First-principles data

compound, symmetry, system, functional, ionisation energy [eV]
MoO9HS2(1 0 0) surface, "P21/c, monoclinic", "top layer O, then O and S, from the bulk band edges", r2SCAN+U+rVV10, 8.7